Simulation summary

1. scheelite-type CaO₄Se: DFT-HSE06 orientationally averaged effective hole mass (harmonic average) 5.237 mₑ
2. rhombohedral KNbO₃ (space group R3m, rhombohedral): DFT-PBEsol (remark: doubtful) orientationally averaged effective hole mass (harmonic average) 1.671 mₑ
3. Ca2SiGeO6 (space group Fm-3m), 1 + 1 superlattice: DFT (LDA) orientationally averaged effective hole mass (harmonic average) 0.876 mₑ
4. Rb2Zn2AsP (space group P-3m1), 2 + 2 superlattice: DFT-r2SCAN orientationally averaged effective hole mass (harmonic average) 0.165 mₑ, Hill-averaged shear modulus GH 26.73 GPa, polycrystalline Young's modulus (Hill) 64.98 GPa, Voigt-Reuss-Hill Poisson ratio ν_VRH 0.215, longitudinal sound velocity vl (polycrystalline) 4.210 km/s, aggregate shear-wave velocity VS 2.536 km/s
5. MgN₃PZn (space group Cm, monoclinic), (1+1) SL: DFT-PBEsol orientationally averaged effective hole mass (harmonic average) 1.052 mₑ
6. Ga₄S₂SeTe (space group P3m1, trigonal), (2+2) SL: GLLB-SC orientationally averaged effective hole mass (harmonic average) 0.280 mₑ
7. Sc2VPO8 (space group P2/c), 2 + 2 superlattice: DFT-PBEsol orientationally averaged effective hole mass (harmonic average) 3.145 mₑ
8. wurtzite GaAs (space group P63mc): HSE03 orientationally averaged effective hole mass (harmonic average) 0.150 mₑ [experiment: GaAs (zinc blende, F-43m): hole mass = 0.5 m_e]
9. BrCeCs₂I₅ (space group Cm, monoclinic): DFT-PBEsol (remark: doubtful) orientationally averaged effective hole mass (harmonic average) 0.989 mₑ
10. Ca₂CdS₄Zn (space group Pmm2, orthorhombic): DFT-PBEsol orientationally averaged effective hole mass (harmonic average) 1.491 mₑ
11. SSeSn (space group I2₁2₁2₁, orthorhombic), (1+1) SL: DFT-PBEsol (remark: doubtful: it relaxed to a cell whose proportions differ from the given one's by over 8%) orientationally averaged effective hole mass (harmonic average) 0.425 mₑ
12. CsAuTe (space group Cmcm): DFT-HSE06 orientationally averaged effective hole mass (harmonic average) 0.695 mₑ